Calculated properties

r2SCAN meta-GGA gives SrNiIn5 (space group P4/mmm, tetragonal) an absorptive part of the interband relative permittivity at 0.5 eV of 57, an absorptive part of the interband relative permittivity at 0.75 eV of 48, an absorptive part of the interband relative permittivity at 1 eV of 54, an absorptive part of the interband relative permittivity at 1.25 eV of 46, an absorptive part of the interband relative permittivity at 1.5 eV of 33 and an absorptive part of the interband relative permittivity at 2 eV of 26.

r2SCAN+rVV10 predicts that Ca2CuZn (space group R3m, rhombohedral) has an absorptive part of the interband relative permittivity at 0.5 eV of 70, an absorptive part of the interband relative permittivity at 0.75 eV of 20, an absorptive part of the interband relative permittivity at 1 eV of 11, an absorptive part of the interband relative permittivity at 1.25 eV of 15, an absorptive part of the interband relative permittivity at 1.5 eV of 11 and an absorptive part of the interband relative permittivity at 2 eV of 4.6.

r2SCAN meta-GGA predicts that Sc2CuAs (space group P2_1/m, monoclinic) has an absorptive part of the interband relative permittivity at 0.5 eV of 45, an absorptive part of the interband relative permittivity at 0.75 eV of 21, an absorptive part of the interband relative permittivity at 1 eV of 14, an absorptive part of the interband relative permittivity at 1.25 eV of 12, an absorptive part of the interband relative permittivity at 1.5 eV of 14 and an absorptive part of the interband relative permittivity at 2 eV of 10.

r2SCAN meta-GGA gives RhPt2Al4 (space group R-3m) an absorptive part of the interband relative permittivity at 3 eV of 7.0 and an absorptive part of the interband relative permittivity at 5 eV of 8.0.

r2SCAN+rVV10 gives Co3PtTe8 (space group C2/m, monoclinic) an absorptive part of the interband relative permittivity at 0.5 eV of 23, an absorptive part of the interband relative permittivity at 0.75 eV of 23, an absorptive part of the interband relative permittivity at 1 eV of 23, an absorptive part of the interband relative permittivity at 1.25 eV of 26, an absorptive part of the interband relative permittivity at 1.5 eV of 21 and an absorptive part of the interband relative permittivity at 2 eV of 21.

r2SCAN meta-GGA predicts that Nb3C2 (space group Fddd, orthorhombic) has an absorptive part of the interband relative permittivity at 3 eV of 15 and an absorptive part of the interband relative permittivity at 5 eV of 12.

r2SCAN meta-GGA gives Y5IrCu4 (space group P4/mmm) an absorptive part of the interband relative permittivity at 3 eV of 7.3 and an absorptive part of the interband relative permittivity at 5 eV of 9.5.

r2SCAN meta-GGA predicts that Ca7Mg (space group Fm-3m) has an absorptive part of the interband relative permittivity at 3 eV of 1.8 and an absorptive part of the interband relative permittivity at 5 eV of 3.1.

r2SCAN meta-GGA gives Ni2Sn3 (space group P6_3/mmc, hexagonal) an absorptive part of the interband relative permittivity at 3 eV of 13 and an absorptive part of the interband relative permittivity at 5 eV of 7.7.

r2SCAN+rVV10 predicts that Y5Te3 (space group P6_3/mcm, hexagonal) has an absorptive part of the interband relative permittivity at 0.5 eV of 65, an absorptive part of the interband relative permittivity at 0.75 eV of 46, an absorptive part of the interband relative permittivity at 1 eV of 35, an absorptive part of the interband relative permittivity at 1.25 eV of 24, an absorptive part of the interband relative permittivity at 1.5 eV of 20 and an absorptive part of the interband relative permittivity at 2 eV of 12.

r2SCAN meta-GGA predicts that NbNi2Ir (space group P4/mmm, tetragonal) has an absorptive part of the interband relative permittivity at 3 eV of 33 and an absorptive part of the interband relative permittivity at 5 eV of 8.1.

r2SCAN meta-GGA gives Ni3In2Sn (space group P6/mmm, hexagonal) an absorptive part of the interband relative permittivity at 3 eV of 11 and an absorptive part of the interband relative permittivity at 5 eV of 7.1.